DFT results

| Crystal | Case | Functional | Remark | Log10 of the uptake rate on Cu(111) over that on Si3N4 (150 °C) |
|---|---|---|---|---|
| bare Cu(111) versus amorphous Si3N4 with 4.3 NH2 and 4.3 NH per nm² | initial uptake of tetrakis(tert-butoxo)hafnium after the inhibitor acetylacetone (enol) (100 Pa; a full layer wherever it stays), precursor at 10 Pa | transition-state theory on rev-vdW-DF2//r2SCAN+rVV10 (no better than guessing on published processes) | this method missed its lab check on sticking probabilities; first steps on ideal surfaces, not a film's selectivity; one patch of a glass that a learned potential made; the slab has a lower form; this approach missed its lab check on selectivity; uptake on Cu(111) may be too high | -2.0 |